Simulation summary

B2 Fe5 Pb1 (space group I4/mcm, tetragonal) by SevenNet-l3i5 (machine-learned potential) => bulk modulus 89 GPa
B2 PdCu by GGA-PBEsol => density of states within about 0.2 eV of the Fermi level 1.003 states/eV per atom, mean Fermi velocity 3.056 10⁵ m/s, shear modulus (Hill average) 53.20 GPa, Young's modulus (Hill average) 145.6 GPa, elastic constant C11 208.2 GPa, elastic constant C12 172.2 GPa
Pt1 Rh2 Sc3 (space group P4/mmm, tetragonal) by HSE06 hybrid DFT (remark: doubtful: the k-mesh, or the interpolation on it, may be too coarse) => density of states within about 0.2 eV of the Fermi level 0.317 states/eV per atom
stannite Cu2ZnGeS4 (space group I-42m, tetragonal), ε_[001] = +1%, uniaxial by HSE06 hybrid DFT => mean transverse strain -0.524 %
C6 Hf1 Zr5 (space group P6/mmm, hexagonal) by GGA-PBEsol => bulk modulus 201 GPa
C4H4O2 (space group P-1), at 1 GPa by DFT-LDA (remark: doubtful) => electron effective mass 2.98 electron masses
Al3 Pt4 Ti1 (space group P4/mmm, tetragonal) by PET-OMat-S (machine-learned potential) => formation energy -0.94 eV per atom
Ba1 Cd3 O4 (space group Cmmm, orthorhombic) by MACE-MPA-0 (machine-learned potential) => formation energy -1.43 eV per atom
LaAuGa6 (space group P4/mmm), +3% biaxial strain in the (001) plane by r2SCAN meta-GGA => volume 20.4 Å³ per atom
WHf2SSe5 (space group Cm) by DFT-LDA => density of states within about 0.2 eV of the Fermi level 0.480 states/eV per atom
C22H18N4O6S2 (space group P21/c, monoclinic), ε_[100] = +1.5%, uniaxial by r²SCAN+D3(BJ)-ATM (remark: doubtful) => electron effective mass 5.10 electron masses
Ag3 Co3 Cu1 Rh1 (space group P-4m2, tetragonal), under biaxial strain of -2.25% in the (110) plane, other dimensions fixed by r2SCAN meta-GGA => magnetic moment 0.83 μB per atom